Simulation summary

## PbGeTe2 [R-3m]
r2SCAN shifted to the HSE06 gap+SOC results
ordinary refractive index at 589 nm: 4.07
RI at 589 nm (along c): 4.08

## Sr2MgSi2O7 [P21/c, #14]
r2SCAN shifted to the HSE06 gap results
refractive index at 589 nm nearly parallel to a*: 1.65
refractive index along the b axis at 589 nm: 1.65
refractive index at 6° from [001] at a wavelength of 589 nm: 1.66

## LiNpClF4 [C2/m, #12]
r2SCAN shifted to the HSE06 gap results
refractive index along the b axis at 589 nm: 1.56
refractive index at 589 nm for light polarized nearly perpendicular to the ab plane: 1.61
n(589 nm) at 6° from the a axis: 1.69

## CsCeIn2Cl6 [R3, #146]
r2SCAN+U shifted to the HSE06 gap results
ordinary refractive index at 589 nm: 1.73
RI at 589 nm (along c): 1.72

## CdGeO3 [C2/c, #15]
r2SCAN shifted to the HSE06 gap results
n(589 nm) at 29° from the a axis: 1.89
refractive index along the b axis at 589 nm: 1.90
refractive index at 41° from [001] at a wavelength of 589 nm: 1.92

## CaMgSe2 [R-3m, #166]
r2SCAN shifted to the HSE06 gap results
ordinary refractive index at 589 nm: 2.48
RI at 589 nm (along c): 2.49

## PbMn2Br6 [C2/m, #12]
r2SCAN+U+rVV10 shifted to the HSE06 gap results
n(589 nm) at 31° from the a axis: 2.05
refractive index along the b axis at 589 nm: 2.11
refractive index at 41° from [001] at a wavelength of 589 nm: 2.17

## BSF [P21/m]
r2SCAN+rVV10 shifted to the HSE06 gap results
n(589 nm) at 38° from the a axis: 1.80
refractive index at 43° from [001] at a wavelength of 589 nm: 1.90
refractive index along the b axis at 589 nm: 2.10

## HgC12N6H8Br2 [P-1, #2]
r2SCAN+rVV10 shifted to the HSE06 gap results
refractive index at 26° from [001] at a wavelength of 589 nm: 1.80
n(589 nm, E nearly ⊥ ac): 1.97
n(589 nm) at 23° from the a axis: 2.25

## KCu4(PO4)3 [P-1, #2]
r2SCAN shifted to the HSE06 gap results
refractive index at 56° from [001] at a wavelength of 589 nm: 1.73
n(589 nm) at 36° from the a axis: 1.82
principal refractive index at 589 nm (31° from b): 1.88

## Bi4MgS7 [Cm, #8]
r2SCAN+rVV10 shifted to the HSE06 gap results
refractive index n for 589 nm light polarised normal to (001): 3.62
index of refraction for a-polarized light (589 nm): 3.95
refractive index along the b axis at 589 nm: 4.38

## AgGaSnSe4 [I-4, #82]
r2SCAN+rVV10 shifted to the HSE06 gap results
ordinary refractive index at 589 nm: 3.17
RI at 589 nm (along c): 3.22

## BaHI2 [C2/m, #12]
r2SCAN+rVV10 shifted to the HSE06 gap results
refractive index at 589 nm nearly parallel to a*: 1.88
refractive index along the b axis at 589 nm: 1.93
refractive index at 5° from [001] at a wavelength of 589 nm: 1.94

## Al2UO6 [C2/m, #12]
r2SCAN shifted to the HSE06 gap results
index of refraction for a-polarized light (589 nm): 2.14
refractive index n for 589 nm light polarised normal to (001): 2.32
refractive index along the b axis at 589 nm: 2.41

## LaAgMo2O8 [P-3m1]
r2SCAN shifted to the HSE06 gap results
ordinary refractive index at 589 nm: 1.95
RI at 589 nm (along c): 1.98

## Fe4O3F5 [Pc]
r2SCAN+U shifted to the HSE06 gap results
refractive index along the b axis at 589 nm: 2.07
n(589 nm) at 32° from the a axis: 2.15
refractive index at 25° from [001] at a wavelength of 589 nm: 2.58